We ran r²SCAN on the Hf$_{2}$CuGe$_{2}$(001) surface [C2/m] (8.6 Å film) and found that its γ$_{surf}$ is 1.81 J m⁻².